{"formula": "(Hf, C)-codoped zb-Al0.67Sc0.33N (Hf on 8.33% of cation sites, C on 8.33% of anion sites)", "case": "stress-free, one quasi-random Al28Sc16Hf4C4N44 cell", "xc": "LDA", "remark": "not checked against measurements", "energy relative to the wurtzite phase [meV per formula unit]": 150.6}